DFT results

[DFT-PBE] Na3PSe4 (I-43m), in the Na3SbSe4 lattice: nearest-neighbor distance averaged over all atoms = 2.564 Å, average nearest-neighbor distance at the 4-coordinate P site = 2.249 Å
[DFT-PBE] CdZnSe2 (Pmn2_1), in the CdZnS2 lattice: nearest-neighbor distance averaged over all atoms = 2.416 Å, average nearest-neighbor distance at the 4-coordinate Se site = 2.470 Å